Simulation summary

r²SCAN+rVV10 gives Pna21 MgGeN2(010) on Pnma Sr2Ge(001) a work of separation of 1.43 J/m², a closest atomic contact across the interface of 1.93 Å and an interface dipole barrier of 1.57 eV.